Calculated properties

| crystal | space group | functional | formation enthalpy [eV per atom] |
|---|---|---|---|
| Ga7Sn3 | C2/m | HSE06 hybrid DFT | 0.11 |
| GeSc2Si | Amm2 | DFT (PBEsol) | -0.90 |
| NbWSnP | Imm2 | HSE06 hybrid DFT | -0.19 |
| Al4Nb3Ti | Pm | DFT (PBEsol) | -0.29 |
| PbSe2Te2Zn3 | Pm | PET-OMat-S (machine-learned potential) | -0.47 |
| S6SeZn7 | R3m | BEEF-vdW | -0.85 |
| Na2SnGeBr6 | R3 | HSE06 hybrid DFT | -1.13 |
| AsS2Sb3Se4 | Cm | rVV10 | -0.26 |